Computed values

Rh3W (#194) by PBE => DOS within ~0.2 eV of E_F 0.787 states/eV per atom
VTiO4 (#65) by vdW-DF => DOS within ~0.2 eV of E_F 0.473 states/eV per atom, spin polarization around the Fermi energy 99.75 %, maximum site-projected spin moment 0.934 μ_B